1. CuGa3As2Se2 (P-4m2): r2SCAN meta-GGA (remark: without LO-TO splitting) highest optical phonon frequency at Γ 279 cm⁻¹
2. orthorhombic Al₆Cu₂YLa (Amm2), lattice fixed to that of LaYCu₂In₆: MACE-MPA-0 (machine-learned potential) (remark: without LO-TO splitting) highest optical phonon frequency at Γ 228 cm⁻¹